DFT results

ordered Sr<sub>0.25</sub>Ca<sub>0.75</sub>Ge in Cm (under uniaxial strain of +1% in the [100] direction) was studied in HSE12s, where its D(E) averaged from about 0.2 eV below to about 0.2 eV above E<sub>F</sub> equals 0.329 states/eV per atom, its ΔE vs. the undeformed cell equals 0.584 meV per atom and its uniaxial stress (tension positive) equals 0.746 GPa.

Within PET-OMat-S (machine-learned potential), Li2Ba2ZrSeS4 in C2/m is found to have a modulus of rigidity (Hill average) of 25.47 GPa, a Young's modulus (Voigt–Reuss–Hill average) of 62.94 GPa, a maximum zone-centre vibrational frequency of the computational cell of 393.3 cm⁻¹, a formation energy referenced to the C2/m phases of Li<sub>2</sub>Ba<sub>2</sub>ZrS<sub>5</sub> and Li<sub>2</sub>Ba<sub>2</sub>ZrSe<sub>5</sub> of 4.126 meV per atom, a polycrystalline Poisson's ratio ν (Hill average) of 0.235 and a speed of sound (longitudinal, polycrystalline) of 4.335 km/s.